r²SCAN+D3(BJ)-ATM gives Zn at the Hg position (Zn(Hg)) in HgCdRbCsSb2 (space group No. 156) (1 in 4) (remark: doubtful: it includes the strain energy of another functional's geometry) a substitution energy E_sub of 0.04 eV.
DFT-PBEsol predicts that CuNbSe2 (space group No. 186) has an E_f of -0.63 eV atom⁻¹.